Q: What does DFT-r2SCAN give for the neutral Si_Sb defect in Sc5Si2Sb (Fmmm) (supercell size: 32 atoms)?
A: The mean outward relaxation of the nearest neighbours around the defect is -0.078 Å and the largest atomic shift in the host crystal is 0.088 Å.